Within LDA, In_Si (site 1 of 3) in SnSiGe2 (space group Pm) (1 out of 6) (remark: doubtful) is found to have a substitutional energy of 0.45 eV.